formula, symmetry, theory, Fermi-level DOS including spin-orbit effects [per eV per atom]
Y5Rh2Sn, I4/mcm, DFT-r2SCAN, 0.92